HSE06 gives monoclinic Cu21IrAg2 (P2/m, no. 10) a N(E) within ~0.4 eV of EF of 0.247 states/eV per atom and an alloy formation enthalpy from the Pmmm parent compounds AgCu7 and IrCu7 of 6.126 meV/atom.

r2SCAN+D3(BJ) predicts that rhombohedral Ga4AlZn3 (R-3m, no. 166) has a N(E) within ~0.4 eV of EF of 0.319 states/eV per atom.